Calculated properties

Calculations on Nb3Rh (P4/mmm) with PET-OMAD-S (machine-learned potential) yield an energy relative to the Pm-3n phase of 66.40 meV atom⁻¹.